First-principles data

BaLaMgRuO6 [R3] was studied in r2SCAN+rVV10, where its largest atomic moment equals 1.52 μB, its magnetisation equals 0.00 T and its lead of parallel spins over the best other order equals -34 meV per magnetic atom.
ZrMnFe [Amm2] was studied in r2SCAN, where its largest atomic moment equals 3.12 μB, its magnetisation equals 0.72 T, its size of the spin polarisation at Fermi level equals 10 % and its lead of parallel spins over the best other order equals -34 meV per magnetic atom.